HSE06 hybrid DFT gives the (11-20) surface of FrZnBi [P-6m2] (7.0 Å film) a valence band maximum below the vacuum level of 3.76 eV.